Simulation summary

PdCoIr2Si8 (space group Cmmm)
functional: r2SCAN+rVV10
mean density of states in a window of roughly ±0.4 eV centred on E_F: 0.255 states/eV per atom